Calculations on a substitutional Ge impurity at the Si site complexed with a substitutional O impurity at the N site in beta-silicon nitride (charge 0, spin 1/2, on the N site with 3 Si at a mean 1.73 Å, about Cs symmetry, nucleus: Si with 4 N at 1.71 to 1.76 Å, 2.78 Å from the atom with the most spin, mean of 2 alike) with PBEsol on HSE06 geometries (remark: this charge is never the stable one) yield a spin-up minus spin-down electron count in the atom's Voronoi cell of 0.004 electrons.

Calculations on thermal atomic layer deposition of Al₃Ta from TaI₅ followed by Al(C₂H₅)₃ on the Al-terminated Al₃Ta(110) surface (doses: 10 Pa for 2 s then 100 Pa for 10 s, with 5 s purges) with a mean-field microkinetic model on r2SCAN+rVV10//rev-vdW-DF2 (worse than guessing on published processes) (remark: this model missed its lab check; growth from the precursor alone may be false; no growth of Al3Ta; that may be false, as this functional puts deposition too far uphill; the amount may depend on the film's assumed reach; the co-reactant alone keeps depositing its own metal; the outcome rests on a by-product's vapour pressure, which is very unsure) yield a net growth per cycle (GPC) of Al at 200 °C of 0.00 atoms/nm² and a net growth per cycle (GPC) of Ta at 200 °C of 0.00 atoms/nm².